1. gaseous ZnCl2(NH3), name: amminedichlorozinc: binary-encounter-Bethe (BEB) theory on G0W0 levels//ωB97X-D3(BJ) (remark: not checked against measurements) total cross section for ionization by electron impact at 100 eV 12.6 Å², total cross section for ionization by electron impact at 200 eV 10.4 Å², total cross section for ionization by electron impact at 500 eV 6.43 Å², total cross section for ionization by electron impact at 1000 eV 4.03 Å²
2. gaseous InMeBr2, name: dibromo(methyl)indium: binary-encounter-Bethe (BEB) theory on G0W0 levels//ωB97X-D3(BJ) (remark: not checked against measurements) total cross section for ionization by electron impact at 100 eV 15.0 Å², total cross section for ionization by electron impact at 200 eV 11.7 Å², total cross section for ionization by electron impact at 500 eV 6.83 Å², total cross section for ionization by electron impact at 1000 eV 4.15 Å²
3. gaseous RuO2Br2, name: dibromodioxoruthenium: binary-encounter-Bethe (BEB) theory on G0W0 levels//ωB97X-D3(BJ) (remark: not checked against measurements) total cross section for ionization by electron impact at 100 eV 15.3 Å², total cross section for ionization by electron impact at 200 eV 12.3 Å², total cross section for ionization by electron impact at 500 eV 7.32 Å², total cross section for ionization by electron impact at 1000 eV 4.47 Å²
4. gaseous NbCl5(CO), name: carbonylpentachloroniobium: binary-encounter-Bethe (BEB) theory on G0W0 levels//ωB97X-D3(BJ) (remark: not checked against measurements) total cross section for ionization by electron impact at 100 eV 23.4 Å², total cross section for ionization by electron impact at 200 eV 18.3 Å², total cross section for ionization by electron impact at 500 eV 10.6 Å², total cross section for ionization by electron impact at 1000 eV 6.41 Å²
5. gaseous WO2Me2, name: dimethyldioxotungsten: binary-encounter-Bethe (BEB) theory on G0W0 levels//ωB97X-D3(BJ) (remark: not checked against measurements) total cross section for ionization by electron impact at 100 eV 13.8 Å², total cross section for ionization by electron impact at 200 eV 11.3 Å², total cross section for ionization by electron impact at 500 eV 6.84 Å², total cross section for ionization by electron impact at 1000 eV 4.19 Å²
6. gaseous SiEtCl3, name: trichloro(ethyl)silane: binary-encounter-Bethe (BEB) theory on G0W0 levels//ωB97X-D3(BJ) (remark: not checked against measurements) total cross section for ionization by electron impact at 100 eV 17.8 Å², total cross section for ionization by electron impact at 200 eV 13.8 Å², total cross section for ionization by electron impact at 500 eV 7.87 Å², total cross section for ionization by electron impact at 1000 eV 4.71 Å²
7. gaseous SeO2Br2, name: dibromodioxoselenium: binary-encounter-Bethe (BEB) theory on G0W0 levels//ωB97X-D3(BJ) (remark: not checked against measurements) total cross section for ionization by electron impact at 100 eV 13.5 Å², total cross section for ionization by electron impact at 200 eV 10.8 Å², total cross section for ionization by electron impact at 500 eV 6.34 Å², total cross section for ionization by electron impact at 1000 eV 3.84 Å²
8. gaseous ZrCl2(OMe)2, name: dichlorodimethoxozirconium: binary-encounter-Bethe (BEB) theory on G0W0 levels//ωB97X-D3(BJ) (remark: not checked against measurements) total cross section for ionization by electron impact at 100 eV 20.2 Å², total cross section for ionization by electron impact at 200 eV 16.2 Å², total cross section for ionization by electron impact at 500 eV 9.55 Å², total cross section for ionization by electron impact at 1000 eV 5.80 Å²
9. gaseous Cu(OAc)2, name: bis(acetato)copper: binary-encounter-Bethe (BEB) theory on G0W0 levels//ωB97X-D3(BJ) (remark: not checked against measurements) total cross section for ionization by electron impact at 100 eV 18.2 Å², total cross section for ionization by electron impact at 200 eV 16.0 Å², total cross section for ionization by electron impact at 500 eV 10.4 Å², total cross section for ionization by electron impact at 1000 eV 6.57 Å²
10. gaseous SeO2Br, name: bromodioxoselenium: binary-encounter-Bethe (BEB) theory on G0W0 levels//ωB97X-D3(BJ) (remark: not checked against measurements) total cross section for ionization by electron impact at 100 eV 10.1 Å², total cross section for ionization by electron impact at 200 eV 8.17 Å², total cross section for ionization by electron impact at 500 eV 4.86 Å², total cross section for ionization by electron impact at 1000 eV 2.96 Å²
11. gaseous InF2Br, name: bromodifluoroindium: binary-encounter-Bethe (BEB) theory on G0W0 levels//ωB97X-D3(BJ) (remark: not checked against measurements) total cross section for ionization by electron impact at 100 eV 9.81 Å², total cross section for ionization by electron impact at 200 eV 8.48 Å², total cross section for ionization by electron impact at 500 eV 5.41 Å², total cross section for ionization by electron impact at 1000 eV 3.40 Å²
12. gaseous ZrF4(py), name: tetrafluoro(pyridine)zirconium: binary-encounter-Bethe (BEB) theory on G0W0 levels//ωB97X-D3(BJ) (remark: not checked against measurements) total cross section for ionization by electron impact at 100 eV 20.7 Å², total cross section for ionization by electron impact at 200 eV 17.8 Å², total cross section for ionization by electron impact at 500 eV 11.1 Å², total cross section for ionization by electron impact at 1000 eV 6.92 Å²
13. gaseous InBr3(SMe2), name: tribromo(dimethyl sulfide)indium: binary-encounter-Bethe (BEB) theory on G0W0 levels//ωB97X-D3(BJ) (remark: not checked against measurements) total cross section for ionization by electron impact at 100 eV 25.2 Å², total cross section for ionization by electron impact at 200 eV 19.4 Å², total cross section for ionization by electron impact at 500 eV 11.2 Å², total cross section for ionization by electron impact at 1000 eV 6.75 Å²
14. gaseous PO(OMe), name: methoxooxophosphorus: binary-encounter-Bethe (BEB) theory on G0W0 levels//ωB97X-D3(BJ) (remark: not checked against measurements) total cross section for ionization by electron impact at 100 eV 8.93 Å², total cross section for ionization by electron impact at 200 eV 7.37 Å², total cross section for ionization by electron impact at 500 eV 4.46 Å², total cross section for ionization by electron impact at 1000 eV 2.73 Å²
15. gaseous ZrCl4(SMe2), name: tetrachloro(dimethyl sulfide)zirconium: binary-encounter-Bethe (BEB) theory on G0W0 levels//ωB97X-D3(BJ) (remark: not checked against measurements) total cross section for ionization by electron impact at 100 eV 26.8 Å², total cross section for ionization by electron impact at 200 eV 20.6 Å², total cross section for ionization by electron impact at 500 eV 11.8 Å², total cross section for ionization by electron impact at 1000 eV 7.08 Å²
16. gaseous ZrF4(AsH3), name: (arsine)tetrafluorozirconium: binary-encounter-Bethe (BEB) theory on G0W0 levels//ωB97X-D3(BJ) (remark: not checked against measurements) total cross section for ionization by electron impact at 100 eV 12.9 Å², total cross section for ionization by electron impact at 200 eV 11.3 Å², total cross section for ionization by electron impact at 500 eV 7.15 Å², total cross section for ionization by electron impact at 1000 eV 4.47 Å²
17. gaseous ZrCl3(NCO), name: trichloro(isocyanato)zirconium: binary-encounter-Bethe (BEB) theory on G0W0 levels//ωB97X-D3(BJ) (remark: not checked against measurements) total cross section for ionization by electron impact at 100 eV 17.9 Å², total cross section for ionization by electron impact at 200 eV 14.3 Å², total cross section for ionization by electron impact at 500 eV 8.41 Å², total cross section for ionization by electron impact at 1000 eV 5.11 Å²
18. gaseous AlH2Br, name: bromodihydridoaluminium: binary-encounter-Bethe (BEB) theory on G0W0 levels//ωB97X-D3(BJ) (remark: not checked against measurements) total cross section for ionization by electron impact at 100 eV 7.53 Å², total cross section for ionization by electron impact at 200 eV 5.49 Å², total cross section for ionization by electron impact at 500 eV 3.01 Å², total cross section for ionization by electron impact at 1000 eV 1.77 Å²
19. gaseous GaEtCl2, name: dichloro(ethyl)gallium: binary-encounter-Bethe (BEB) theory on G0W0 levels//ωB97X-D3(BJ) (remark: not checked against measurements) total cross section for ionization by electron impact at 100 eV 14.8 Å², total cross section for ionization by electron impact at 200 eV 11.8 Å², total cross section for ionization by electron impact at 500 eV 7.10 Å², total cross section for ionization by electron impact at 1000 eV 4.39 Å²
20. gaseous C7F8, name: octafluorotoluene: binary-encounter-Bethe (BEB) theory on G0W0 levels//ωB97X-D3(BJ) (remark: not checked against measurements) total cross section for ionization by electron impact at 100 eV 19.8 Å², total cross section for ionization by electron impact at 200 eV 17.9 Å², total cross section for ionization by electron impact at 500 eV 11.7 Å², total cross section for ionization by electron impact at 1000 eV 7.42 Å²
21. gaseous LaCl2(OSiMe3), name: dichloro(trimethylsiloxo)lanthanum: binary-encounter-Bethe (BEB) theory on G0W0 levels//ωB97X-D3(BJ) (remark: not checked against measurements) total cross section for ionization by electron impact at 100 eV 26.0 Å², total cross section for ionization by electron impact at 200 eV 20.2 Å², total cross section for ionization by electron impact at 500 eV 11.6 Å², total cross section for ionization by electron impact at 1000 eV 7.00 Å²